Computed values

| Formula | Case | Method | Remark | Electric quadrupole coupling constant C_Q of the O-17 nucleus [MHz] |
|---|---|---|---|---|
| am-InGaZnO4 | O atom (bonded to 3 In and 1 Ga at 1.99 to 2.19 Å), defect-free, quenched sample 6 | r2SCAN with semicore states | such values missed their lab check; a learned potential made the glass | -2.50 |